Computed values

Sr2MgWO6 (space group I4/m) (at 300 K) was studied in r2SCAN, where its phonon frequency below which 50% of the heat is carried equals 141 cm-1 and its phonon frequency below which 90% of the heat is carried equals 422 cm-1.
pyroxene Ge2LiO6V was studied in r2SCAN + spin-orbit coupling, where its MAE/V equals 0.0034 MJ/m³ and its magneto-crystalline anisotropy energy E_MCA equals 0.0024 meV per magnetic atom.